Simulation summary

Compound  Symmetry  Method  Intrinsic resistivity at 300 K [uOhm cm]
Nb2O3  C2/c, No. 15  r2SCAN  67.8